Computed values

r2SCAN molecular dynamics run on hydroxylated monoclinic HfO2(001), with 7.6 bridging OH per nm², then modified (OH replaced by F: 5.7 per nm²), recoil ejection of HfF from the surface, Hf at z_top − 1.16 Å (z_top = highest atom), HfF kicked as one unit along the outward normal with its shared ligands, bonded to the surface via 4 Hf-O, 1 Hf-F and 1 F-Hf, A = 1.06 nm², T = 0 K, 16.4 eV recoil, single trajectory, fragment = kicked atoms + ligands that went with them − any that came off (remark: may be off, as the trajectory didn't conserve energy well) finished: spin moment integrated in the departing fragment's atomic spheres at 161.8 fs = 0.00 μB, spin moment integrated in the departing fragment's atomic spheres at 223.3 fs = 0.00 μB